Calculated properties

[r²SCAN] monoclinic zirconium dioxide, arsenic substituting for zirconium, spin-polarized, total moment 1 μB at charge state -2 and 0 μB at charge state -3 (remark: one charge is never the lowest (negative U); the same atoms are lower as another defect; from an extrapolated curve; such values missed their lab check): reorganisation energy λ for q = -3, starting at the q = -2 equilibrium geometry = 0.91 eV, Huang-Rhys parameter for charge state -3, from the relaxed geometry of charge state -2 = 25
[DD-r²SCAN] GaN (gallium(III) nitride), pair made of boron substituting for gallium and arsenic substituting for nitrogen, spin-polarized, total moment 1 μB at charge state +1 and 0 μB at charge state 0 (remark: such values missed their lab check): reorganisation energy λ for q = +1, starting at the q = 0 equilibrium geometry = 0.57 eV, Huang-Rhys parameter for charge state +1, from the relaxed geometry of charge state 0 = 11, effective vibrational energy ħΩ of the charge +1 state along the +1/0 configuration coordinate = 45 meV, reorganisation energy λ for q = 0, starting at the q = +1 equilibrium geometry = 0.77 eV, Huang-Rhys parameter for charge state 0, from the relaxed geometry of charge state +1 = 12, effective vibrational energy ħΩ of the charge 0 state along the +1/0 configuration coordinate = 59 meV
[r²SCAN] α-quartz silicon dioxide, pair made of magnesium substituting for silicon and fluorine substituting for oxygen, spin-polarized, total moment 1 μB at charge state +2 and 0 μB at charge state +1 (remark: it has rearranged away from the named sites; the spin is unsure; one charge would lose its carrier to a band; from an extrapolated curve; such values missed their lab check): reorganisation energy λ for q = +2, starting at the q = +1 equilibrium geometry = 1.03 eV, Huang-Rhys parameter for charge state +2, from the relaxed geometry of charge state +1 = 24
[HISS] zircon-type ZrSiO4, nitrogen substituting for oxygen, μ_tot(q = +2) = 1 μB, μ_tot(q = +1) = 0 μB, q = +1 in a metastable atomic configuration (remark: one charge is never the lowest (negative U); the same atoms are lower as another defect; such values missed their lab check): reorganisation energy λ for q = +2, starting at the q = +1 equilibrium geometry = 1.36 eV, Huang-Rhys parameter for charge state +2, from the relaxed geometry of charge state +1 = 24, effective vibrational energy ħΩ of the charge +2 state along the +2/+1 configuration coordinate = 51 meV, reorganisation energy λ for q = +1, starting at the q = +2 equilibrium geometry = 1.39 eV, Huang-Rhys parameter for charge state +1, from the relaxed geometry of charge state +2 = 24, effective vibrational energy ħΩ of the charge +1 state along the +2/+1 configuration coordinate = 53 meV
[HSE06] α-aluminum oxide, platinum substituting for aluminum, spin-polarized, total moment 1 μB at charge state +2 and 0 μB at charge state +1 (remark: from an extrapolated curve; such values missed their lab check): reorganisation energy λ for q = +2, starting at the q = +1 equilibrium geometry = 0.84 eV, Huang-Rhys parameter for charge state +2, from the relaxed geometry of charge state +1 = 11
[r²SCAN] AlN (aluminum nitride), manganese substituting for aluminum, spin-polarized, total moment 4 μB at charge state 0 and 5 μB at charge state -1 (remark: such values missed their lab check): reorganisation energy λ for q = 0, starting at the q = -1 equilibrium geometry = 0.75 eV, Huang-Rhys parameter for charge state 0, from the relaxed geometry of charge state -1 = 11, effective vibrational energy ħΩ of the charge 0 state along the 0/-1 configuration coordinate = 62 meV, reorganisation energy λ for q = -1, starting at the q = 0 equilibrium geometry = 0.79 eV, Huang-Rhys parameter for charge state -1, from the relaxed geometry of charge state 0 = 12, effective vibrational energy ħΩ of the charge -1 state along the 0/-1 configuration coordinate = 60 meV
[r²SCAN] 4H-silicon carbide (P63mc), pair made of an interstitial hydrogen atom and phosphorus substituting for silicon, Si(h) site, total magnetization 1 μ_B (q = +1) and 0 μ_B (q = 0), metastable structure at q = +1 (remark: one charge is never the lowest (negative U); from an extrapolated curve; such values missed their lab check): reorganisation energy λ for q = +1, starting at the q = 0 equilibrium geometry = 0.66 eV, Huang-Rhys parameter for charge state +1, from the relaxed geometry of charge state 0 = 11
[DD-r²SCAN] diamond (carbon), pair made of an interstitial hydrogen atom and a carbon interstitial, spin-polarized, total moment 0 μB at charge state +1 and 1 μB at charge state 0 (remark: such values missed their lab check): reorganisation energy λ for q = +1, starting at the q = 0 equilibrium geometry = 0.11 eV, Huang-Rhys parameter for charge state +1, from the relaxed geometry of charge state 0 = 1.2, effective vibrational energy ħΩ of the charge +1 state along the +1/0 configuration coordinate = 90 meV, reorganisation energy λ for q = 0, starting at the q = +1 equilibrium geometry = 0.12 eV, Huang-Rhys parameter for charge state 0, from the relaxed geometry of charge state +1 = 1.3, effective vibrational energy ħΩ of the charge 0 state along the +1/0 configuration coordinate = 92 meV
[r²SCAN] hafnon (hafnium orthosilicate), nitrogen substituting for oxygen, μ_tot(q = +2) = 1 μB, μ_tot(q = +1) = 0 μB, q = +1 in a metastable atomic configuration (remark: one charge is never the lowest (negative U); the same atoms are lower as another defect; from an extrapolated curve; such values missed their lab check): reorganisation energy λ for q = +2, starting at the q = +1 equilibrium geometry = 1.09 eV, Huang-Rhys parameter for charge state +2, from the relaxed geometry of charge state +1 = 23
[HSE06] ZnO (zinc(II) oxide), pair made of a vacancy on the oxygen sublattice and copper substituting for zinc, spin-polarized, total moment 0 μB at charge state +1 and 1 μB at charge state 0 (remark: a lower electronic state was found; one charge is never the lowest (negative U); from an extrapolated curve; such values missed their lab check): reorganisation energy λ for q = 0, starting at the q = +1 equilibrium geometry = 1.44 eV
[HSE06] cassiterite (stannic oxide), carbon substituting for oxygen, spin-polarized, total moment 0 μB at charge state +6 and 1 μB at charge state +5 (remark: it has rearranged away from the named sites; the same atoms are lower as another defect; one charge is never the lowest (negative U); an unsure charge correction; from an extrapolated curve; such values missed their lab check): reorganisation energy λ for q = +5, starting at the q = +6 equilibrium geometry = 0.62 eV, Huang-Rhys parameter for charge state +5, from the relaxed geometry of charge state +6 = 23
[DD-r²SCAN] bixbyite indium(III) oxide, arsenic substituting for oxygen, spin-polarized, total moment 1 μB at charge state +2 and 0 μB at charge state +1 (remark: it has rearranged away from the named sites; one charge is never the lowest (negative U); such values missed their lab check): reorganisation energy λ for q = +2, starting at the q = +1 equilibrium geometry = 0.81 eV, Huang-Rhys parameter for charge state +2, from the relaxed geometry of charge state +1 = 26, effective vibrational energy ħΩ of the charge +2 state along the +2/+1 configuration coordinate = 26 meV, reorganisation energy λ for q = +1, starting at the q = +2 equilibrium geometry = 0.85 eV, Huang-Rhys parameter for charge state +1, from the relaxed geometry of charge state +2 = 26, effective vibrational energy ħΩ of the charge +1 state along the +2/+1 configuration coordinate = 28 meV
[HISS] baddeleyite-type hafnia, interstitial tungsten atom, spin-polarized, total moment 1 μB at charge state -3 and 0 μB at charge state -4 (remark: one charge is never the lowest (negative U); such values missed their lab check): reorganisation energy λ for q = -3, starting at the q = -4 equilibrium geometry = 0.90 eV, Huang-Rhys parameter for charge state -3, from the relaxed geometry of charge state -4 = 40, effective vibrational energy ħΩ of the charge -3 state along the -3/-4 configuration coordinate = 17 meV, reorganisation energy λ for q = -4, starting at the q = -3 equilibrium geometry = 1.23 eV, Huang-Rhys parameter for charge state -4, from the relaxed geometry of charge state -3 = 60, effective vibrational energy ħΩ of the charge -4 state along the -3/-4 configuration coordinate = 17 meV
[DD-r²SCAN] InGaZnO4 (IGZO) (P2/m), pair made of an oxygen interstitial and tungsten substituting for indium, ordered-cation cell, In site, coordination number 6 (O), d_avg = 2.19 Å, M = 0 μB (q = +1), M = 1 μB (q = 0), metastable at q = +1 (remark: such values missed their lab check): reorganisation energy λ for q = +1, starting at the q = 0 equilibrium geometry = 1.06 eV, Huang-Rhys parameter for charge state +1, from the relaxed geometry of charge state 0 = 28, effective vibrational energy ħΩ of the charge +1 state along the +1/0 configuration coordinate = 33 meV, reorganisation energy λ for q = 0, starting at the q = +1 equilibrium geometry = 1.08 eV, Huang-Rhys parameter for charge state 0, from the relaxed geometry of charge state +1 = 29, effective vibrational energy ħΩ of the charge 0 state along the +1/0 configuration coordinate = 32 meV
[HISS] Si (silicon), pair made of a silicon interstitial and a substitutional arsenic atom, spin-polarized, total moment 0 μB at charge state +3 and 1 μB at charge state +2 (remark: one charge is never the lowest (negative U); the pair isn't bound at some charges; such values missed their lab check): reorganisation energy λ for q = +3, starting at the q = +2 equilibrium geometry = 0.39 eV, Huang-Rhys parameter for charge state +3, from the relaxed geometry of charge state +2 = 19, effective vibrational energy ħΩ of the charge +3 state along the +3/+2 configuration coordinate = 20 meV, reorganisation energy λ for q = +2, starting at the q = +3 equilibrium geometry = 0.28 eV, Huang-Rhys parameter for charge state +2, from the relaxed geometry of charge state +3 = 13, effective vibrational energy ħΩ of the charge +2 state along the +3/+2 configuration coordinate = 22 meV
[DD-r²SCAN] MgO (Fm-3m), Fe on Mg's site, net spin 4 μB at charge +2 and 5 μB at charge +1 (remark: from an extrapolated curve; such values missed their lab check): reorganisation energy λ for q = +2, starting at the q = +1 equilibrium geometry = 1.20 eV, Huang-Rhys parameter for charge state +2, from the relaxed geometry of charge state +1 = 18
[HSE06] zinc-blende InP (F-43m), As on In's site, net spin 1 μB at charge +1 and 0 μB at charge 0 (remark: such values missed their lab check): reorganisation energy λ for q = +1, starting at the q = 0 equilibrium geometry = 0.18 eV, Huang-Rhys parameter for charge state +1, from the relaxed geometry of charge state 0 = 7.9, effective vibrational energy ħΩ of the charge +1 state along the +1/0 configuration coordinate = 22 meV, reorganisation energy λ for q = 0, starting at the q = +1 equilibrium geometry = 0.19 eV, Huang-Rhys parameter for charge state 0, from the relaxed geometry of charge state +1 = 8.1, effective vibrational energy ħΩ of the charge 0 state along the +1/0 configuration coordinate = 22 meV
[r²SCAN] monoclinic gallium(III) oxide, pair made of a vacancy on the gallium sublattice and hafnium substituting for gallium, Ga sites with 4 O ligands, mean bond length 1.84 Å, and 4 O ligands, mean bond length 1.84 Å, net spin moment 2 μB when the charge is 0 and 1 μB when it is -1 (remark: it has rearranged away from the named sites; one charge is never the lowest (negative U); from an extrapolated curve; such values missed their lab check): reorganisation energy λ for q = 0, starting at the q = -1 equilibrium geometry = 0.98 eV, Huang-Rhys parameter for charge state 0, from the relaxed geometry of charge state -1 = 25
[HSE06] zinc-blende ZnSe (F-43m), Ti on Zn's site, net spin 0 μB at charge +2 and 1 μB at charge +1 (remark: such values missed their lab check): reorganisation energy λ for q = +2, starting at the q = +1 equilibrium geometry = 0.39 eV, Huang-Rhys parameter for charge state +2, from the relaxed geometry of charge state +1 = 16, effective vibrational energy ħΩ of the charge +2 state along the +2/+1 configuration coordinate = 22 meV, reorganisation energy λ for q = +1, starting at the q = +2 equilibrium geometry = 0.41 eV, Huang-Rhys parameter for charge state +1, from the relaxed geometry of charge state +2 = 17, effective vibrational energy ħΩ of the charge +1 state along the +2/+1 configuration coordinate = 23 meV
[r²SCAN] rutile titania, osmium substituting for titanium, spin-polarized, total moment 2 μB at charge state 0 and 1 μB at charge state -1 (remark: depends on the cell's size; such values missed their lab check): reorganisation energy λ for q = 0, starting at the q = -1 equilibrium geometry = 0.49 eV, Huang-Rhys parameter for charge state 0, from the relaxed geometry of charge state -1 = 11, effective vibrational energy ħΩ of the charge 0 state along the 0/-1 configuration coordinate = 27 meV, effective vibrational energy ħΩ of the charge -1 state along the 0/-1 configuration coordinate = 24 meV
[DD-r²SCAN] GaAs (gallium(III) arsenide), interstitial gold atom, μ_tot(q = 0) = 1 μB, μ_tot(q = -1) = 0 μB, q = -1 in a metastable atomic configuration (remark: one charge is never the lowest (negative U); such values missed their lab check): reorganisation energy λ for q = 0, starting at the q = -1 equilibrium geometry = 0.32 eV, Huang-Rhys parameter for charge state 0, from the relaxed geometry of charge state -1 = 33, effective vibrational energy ħΩ of the charge 0 state along the 0/-1 configuration coordinate = 9 meV, reorganisation energy λ for q = -1, starting at the q = 0 equilibrium geometry = 0.38 eV, Huang-Rhys parameter for charge state -1, from the relaxed geometry of charge state 0 = 32, effective vibrational energy ħΩ of the charge -1 state along the 0/-1 configuration coordinate = 12 meV
[HSE06] HfZrO4 (HZO) (Pc), chromium substituting for hafnium, spin-polarized, total moment 1 μB at charge state +1 and 2 μB at charge state 0 (remark: such values missed their lab check): reorganisation energy λ for q = +1, starting at the q = 0 equilibrium geometry = 1.19 eV, Huang-Rhys parameter for charge state +1, from the relaxed geometry of charge state 0 = 34, effective vibrational energy ħΩ of the charge +1 state along the +1/0 configuration coordinate = 30 meV, reorganisation energy λ for q = 0, starting at the q = +1 equilibrium geometry = 1.33 eV, Huang-Rhys parameter for charge state 0, from the relaxed geometry of charge state +1 = 40, effective vibrational energy ħΩ of the charge 0 state along the +1/0 configuration coordinate = 29 meV
[DD-r²SCAN] CdTe (cadmium telluride), germanium substituting for cadmium, spin-polarized, total moment 0 μB at charge state +2 and 1 μB at charge state +1 (remark: such values missed their lab check): reorganisation energy λ for q = +2, starting at the q = +1 equilibrium geometry = 0.37 eV, Huang-Rhys parameter for charge state +2, from the relaxed geometry of charge state +1 = 26, effective vibrational energy ħΩ of the charge +2 state along the +2/+1 configuration coordinate = 14 meV, reorganisation energy λ for q = +1, starting at the q = +2 equilibrium geometry = 0.41 eV, Huang-Rhys parameter for charge state +1, from the relaxed geometry of charge state +2 = 30, effective vibrational energy ħΩ of the charge +1 state along the +2/+1 configuration coordinate = 13 meV
[DD-r²SCAN] GaP (gallium(III) phosphide), arsenic substituting for gallium, spin-polarized, total moment 1 μB at charge state +1 and 0 μB at charge state 0 (remark: such values missed their lab check): reorganisation energy λ for q = +1, starting at the q = 0 equilibrium geometry = 0.17 eV, Huang-Rhys parameter for charge state +1, from the relaxed geometry of charge state 0 = 6.0, effective vibrational energy ħΩ of the charge +1 state along the +1/0 configuration coordinate = 27 meV, reorganisation energy λ for q = 0, starting at the q = +1 equilibrium geometry = 0.18 eV, Huang-Rhys parameter for charge state 0, from the relaxed geometry of charge state +1 = 6.2, effective vibrational energy ħΩ of the charge 0 state along the +1/0 configuration coordinate = 27 meV